Calculated properties

* Ga dangling bond back-bonded to three As atoms near the HfO2/GaAs(110) interface, 1.0 Å into the GaAs from interface 1, the upper (110) face of GaAs against HfO2, total charge +1, reaction: Ga-H → bare Ga + H in a nearby bond: HSE06 (remark: one path at one site in one model; the bonds that change differ from those named; not checked against measurements) saddle-point energy vs. neutral passivated site plus a hole at EV of GaAs 1.26 eV, relative energy of the final state, referenced to the neutral passivated site and a GaAs VBM hole 0.98 eV